{"formula": "AlN", "case": "Sb_N, charge -1, spin 1/2, about Cs symmetry, nucleus: Al with 4 N at 1.86 to 1.93 Å and 1 Al at 2.63 Å, 2.63 Å from the atom with the most spin, mean of 2 alike", "xc": "HSE06", "remark": "the isotropic part lacks core polarization", "smallest-magnitude principal component of A(²⁷Al) [MHz]": 0.23, "aluminum-27 A-tensor principal value ranked second by magnitude [MHz]": 0.30, "principal ²⁷Al hyperfine coupling of largest magnitude [MHz]": 26.2}
{"formula": "alpha-Al2O3", "sg": "R-3c", "case": "Pt on Al's site, charge -1, spin 1, about C3 symmetry, nucleus: Al with 6 O at 1.89 to 1.95 Å, 2.71 Å from the atom with the most spin", "xc": "HSE06", "remark": "the isotropic part lacks core polarization", "smallest-magnitude principal component of A(²⁷Al) [MHz]": -1.95, "aluminum-27 A-tensor principal value ranked second by magnitude [MHz]": -3.94, "principal ²⁷Al hyperfine coupling of largest magnitude [MHz]": -3.94}